First-principles data

1. the gas-phase dissociation HfF2(OH)⁺ → HfF(OH) + F⁺: ωB97M-V//ωB97X-D3(BJ) (remark: not checked against measurements) dissociation energy D_0 16.57 eV
2. InGaZnO4 (amorphous), In atom (bonded to 6 O; 3.23 Å from the defect) at interstitial H (charge -1; as H on metal; nearest metals Zn at 1.7 Å, In at 2.1 Å, Zn at 2.9 Å, Ga at 3.0 Å and In at 3.2 Å): r2SCAN (remark: not checked against measurements; a learned potential made the glass; usually not the lowest form at this charge; includes a lasting rearrangement of the glass; without the cell's charged background, about 0.2 eV higher per unit of positive charge; with the core hole its sign may differ) initial-state In 1s binding energy relative to the average for indium in the defect-free film 0.47 eV, ΔE_B(In 1s, initial state) with respect to the same site in the defect-free cell 0.09 eV
3. a free-standing (112) film of 8 cation layers cut from tetragonal (P42/nmc) HfO2, indexed on a 3.6 × 3.6 × 5.2 Å cell, with 2 × (O replaced by 2 F) on each face per 36 Å² cell: r2SCAN on r2SCAN+rVV10 geometries (remark: not checked against measurements) parent bulk phase energy with the monoclinic (P21/c) bulk set to zero 147.5 meV per cation
4. free-standing wz-ZnO(0001) (bulk space group P6_3mc, thickness of 3 cation layers), 2×2 cell, with 1 × (O²⁻ added on the positive face and O²⁻ taken off on the negative face) per 36 Å² cell: one-shot HSE06 on r2SCAN+rVV10 orbitals and geometries (remark: not checked against measurements; the k-mesh can miss a band edge) depth of the bulk conduction band minimum below the vacuum level of the positive polar face 5.16 eV, electron affinity E_vac − E_C (bulk E_C, surface with negative bound polarization charge) 5.31 eV
5. product complex of the gas-phase abstraction Ru(CH2CHCHCH2)(PhEt) + OH → Ru(cyclo[C(CHCH3)CHCHCHCHCH])(CH2CHCHCH2) + H2O, doublet; PhEt: ethylbenzene: r2SCAN-D4//ωB97X-D3(BJ) (remark: not checked against measurements) enthalpy relative to the separated reactants at 298 K -148.1 kJ/mol
6. the gas-phase dissociation InH2(NH3)⁺ → InH2 + NH3⁺: ωB97M-V//ωB97X-D3(BJ) (remark: not checked against measurements) dissociation energy D_0 5.11 eV
7. oxidation by aqueous peracetic acid (PAA) of the Ge–Ge bond in germanium modeled as a Ge(GeH3)2(OH)–GeH3 cluster, etchant conc. 1 M, single-step oxidation, 3 added explicit H₂O: ωB97M-V/SMD//B3LYP-D4 (remark: this method missed its lab check; B3LYP-D4 and ωB97M-V disagree, so the saddle may be misplaced; probably too high, as this functional overestimates saddles with a long O-O bond; ωB97M-V's barriers for Ge and SiGe are far above those from measured etch rates) gas-phase electronic term ΔE‡_gas of the Gibbs energy of activation at 25 °C 62.6 kJ/mol, implicit solvation contribution to the free energy barrier at 25 °C 11.2 kJ/mol, vibrational zero-point term in the activation Gibbs energy at T = 25 °C 1.8 kJ/mol, thermal contribution to the activation enthalpy (excluding zero-point energy) at 25 °C 0.8 kJ/mol, entropic component of the activation free energy (−TΔS, 25 °C) 55.7 kJ/mol
8. IrZr in Cmcm, at the r2SCAN equilibrium geometry, lattice constants ordered a < c < b: HSE06 average carrier speed at the Fermi level 7.22 ×10⁵ m/s
9. gaseous InCl2(NiPr2), name: dichloro(diisopropylamido)indium: B2GP-PLYP-D3(BJ)//ωB97X-D3(BJ) (remark: not checked against measurements) vertical ionization potential 8.22 eV, adiabatic ionization energy (AIE) 7.61 eV, electron affinity at the fixed neutral geometry 0.27 eV, EA (adiabatic) 1.70 eV, vertical electron detachment energy of the anion 2.56 eV
10. tetragonal (P42/nmc) phase of Hf0.5Zr0.5O2 doped with Bi on 18.8% of cation sites, with 4.69% of the O sites vacant for charge compensation, zero stress, one Hf13Zr13Bi6O61 special quasirandom structure (SQS): r2SCAN+rVV10 (remark: this method missed its lab check; the tetragonal cell is distorted, and is tetragonal only on average) tr(ε^S)/3 (static, relative) 37.5, lowest eigenvalue of the clamped static dielectric tensor 33.0, intermediate principal static κ at fixed strain 38.0, maximum principal static dielectric constant, strain-clamped 41.6
11. amorphous Al2O3, reaction Al-O + HBr → Al-Br + H-O of one molecule with one Al-O bond, at one 1.74 Å bond picked as typical, with the attacked Al bonded to 4 O, and the leaving O to 3 Al at angles of 114° and 116° to the bond, in the product: r2SCAN+rVV10 (remark: a learned potential made the glass; other bonds change too; the attacked bond doesn't fully break) q_Bader(attacked Al) 2.48 e, atoms-in-molecules (AIM) net charge of the leaving oxygen -1.52 e, Bader effective charge of the Br atom originating from the molecule -0.78 e, Bader charge of the transferred hydrogen 0.63 e
12. HBr* → Br* + H* on W(110): r2SCAN+rVV10//rev-vdW-DF2 (remark: not checked against measurements) energy of reaction with all species adsorbed separately -2.79 eV
13. amorphous In-Zn oxide (In:Zn = 5:1), In atom (bonded to 4 O; 2.54 Å from the defect) at interstitial H (charge -1; as a hydroxyl; nearest metals Zn at 2.1 Å, In at 2.5 Å, In at 2.5 Å, In at 2.6 Å and In at 3.2 Å): HSE06 on r2SCAN geometries (remark: such values missed their lab check, which had only other elements; a learned potential made the glass; it may ionize in a larger cell; metals trap two of the electrons, and in HSE06 such forms are almost never as stable as charge +1) C_Q (e²qQ/h) of ¹¹⁵In -362 MHz
14. the reaction CH3NCH* → CH3NC* + H* on Mo/N-terminated β-Mo2N(001): RPBE//rev-vdW-DF2 (remark: not checked against measurements) energy of reaction with all species adsorbed separately 0.01 eV
15. the gas-phase reaction HfCp2Cl2 + cyclo[CH2SiH2CH2SiH2] → Hf(CH2SiH2CH2SiH2Cl)Cp2Cl, second reactant: a molecular model of a carbosilane ring of two Si; surface modeled: a low-k organosilicate: PBE0-D3(BJ)//ωB97X-D3(BJ) (remark: not checked against measurements) reaction enthalpy ΔH_r (298 K) -13.0 kJ/mol
16. bare (0001) face of ruthenium, reaction SiH2(NEt2)2 → SiH(NEt2)2* + H* (SiH2(NEt2)2 = bis(diethylamino)silane) at a full inhibitor layer of (dimethylamino)trimethylsilane (bound by SiMe3(NMe2) → SiC5H14N* + ½ H2; 1.9 per nm²), cell footprint 1.57 nm², gas pressure set to 10 Pa: transition-state theory on optB88-vdW//r2SCAN+rVV10 (remark: not checked against measurements; from a constrained structure, not a true saddle; the inhibitors move aside, over an unknown barrier; the rate leaves out the wait in a deeper state, so may be far too fast; the top may be a constrained point on the way into the layer; with estimated vibrations) log10(net TOF / s⁻¹) at 150 °C, without competing reactions -0.8, log10(net TOF / s⁻¹) at 250 °C, without competing reactions -1.2, log10(net TOF / s⁻¹) at 350 °C, without competing reactions -1.5
17. amorphous indium-gallium oxide (1:1 In:Ga), O atom (neighbours Ga at 1.81 Å (which has 4 O), Ga at 1.83 Å (4 O), In at 2.19 Å (6 O); 1.63 Å from the defect) at an O vacancy (charge +2; the missing O was bonded to 1 In and 3 Ga; nearest metals In at 2.0 Å, Ga at 2.3 Å, Ga at 2.5 Å, Ga at 2.6 Å and Ga at 2.9 Å): r2SCAN ΔSCF (remark: not checked against measurements; a learned potential made the glass; without the cell's charged background, about 0.2 eV higher per unit of positive charge) E_B(O 1s) − ⟨E_B(O 1s, defect-free film)⟩ 0.46 eV
18. gas-phase Hf(NCO)2 fragmentation yielding Hf(NCO) and NCO: r2SCAN-D4//ωB97X-D3(BJ) (remark: not checked against measurements) dissociation energy at 0 K 5.40 eV
19. HNMe2 adsorbed on 4H-SiC(0001), with one OH on each top Si atom, coverage 1.02 per nm², intact: ωB97M-V//r2SCAN+rVV10 (remark: not checked against measurements; an idealized termination) E_ad (negative values indicate attraction to the surface) -0.57 eV
20. model SiOCH: methylated a-SiO2, 2.8 Si-CH3 nm⁻², 1.4 OH nm⁻², reaction O-H* + Ru(EtCp)(NC4H4) → O-Ru(EtCp)* + pyrrole (Ru(EtCp)(NC4H4) = (ethylcyclopentadienyl)(pyrrolyl)ruthenium) at a full inhibitor layer of bis(dimethylamino)dimethylsilane (bound by SiMe2(NMe2)2 + H* → SiC4H12N* + C2H7N; 0.7 per nm²), cell footprint 1.45 nm², gas pressure set to 10 Pa: transition-state theory on r2SCAN+rVV10 (remark: not checked against measurements; from a constrained structure, not a true saddle; one patch of a glass that a learned potential made; the slab may have a lower form; the true top may be higher; with estimated vibrations) Arrhenius E_a of the reaction from the adsorbed state at 250 °C 1.20 eV, lg(A/s⁻¹) for the forward reaction of the adsorbed reactant, T = 250 °C 11.8, log10 k_fwd (k_fwd in s⁻¹, adsorbed reactant) at 250 °C 0.2, log10 of the reverse rate constant in s⁻¹ at 250 °C 12.3, log10 of the fraction of impinging molecules that react at 250 °C -14.0
21. C in Fd-3m, substitutional Cl dopant, charge +1, spin 1, about C2v symmetry, nucleus: C with 4 C at 1.52 to 1.55 Å, 2.26 Å from the atom with the most spin, mean of 2 alike: HSE06 A_iso(¹³C) 14.1 MHz, axial component b of the carbon-13 hyperfine tensor (A∥ = a + 2b) 1.23 MHz, integrated spin magnetization in the atom's Voronoi volume 0.023 electrons, s-orbital spin population in the atom's PAW sphere 0.004 electrons, local p-channel spin population (PAW-sphere projection) 0.009 electrons
22. 4-formula-unit SrTiO3 perovskite supercell with 1 Zr substituted for Ti, biaxially strained (001) film, ε = -3%, space group P4: r2SCAN+rVV10 (remark: not checked against measurements; for one orientation of the dopants) average Sr bond length 2.690 Å, d_min of Sr bonds 2.527 Å, effective number of neighbours coordinating strontium 10.2, maximum displacement d_max of Sr from its ideal site 0.13 Å, average Zr bond length 2.058 Å, d_min of Zr bonds 2.039 Å
23. ZrO2:Sc,F (Pbcn, Sc cation fraction 6.25%, F anion fraction 3.12%), zero stress, one Zr30Sc2O62F2 special quasirandom structure (SQS): r2SCAN+rVV10 (remark: not checked against measurements) energy difference from the polar Pca2_1 phase, E − E(Pca2_1) 113.4 meV per formula unit
24. reaction HfF2(OH)2(g) + e⁻ → HfF2(OH)(g) + OH⁺(g) + 2e⁻: CCSD(T)//ωB97X-D3(BJ) (remark: not checked against measurements) thermochemical onset at 0 K 18.69 eV